Simulation summary

AlO4Ta [I41md, tetragonal] was studied in DFT (r2SCAN), where its rms displacement of Al along c at 298 K equals 0.053 angstrom, its rms displacement of Al perpendicular to c at 298 K equals 0.067 angstrom, its rms displacement of Ta along c at 298 K equals 0.048 angstrom, its rms displacement of Ta perpendicular to c at 298 K equals 0.060 angstrom, its rms displacement of O along c at 298 K equals 0.062 angstrom and its rms displacement of O perpendicular to c at 298 K equals 0.068 angstrom.